We ran MACE-MPA-0 (machine-learned potential) on WSTe in P6_3mc (remark: doubtful: it includes the strain energy of another functional's geometry) and found that its energy of formation is -0.37 eV/atom.
When Pb2TiSnO6 in I4/m is calculated with DFT (LDA), the energy of formation is -2.21 eV/atom.
We ran optB88-vdW on a 2D form of ordered CuSe0.5Te0.5 and found that its energy of formation is 0.13 eV/atom.
When Sc2AlAs3 in P-6m2 is calculated with optB88-vdW, the energy of formation is -0.94 eV/atom.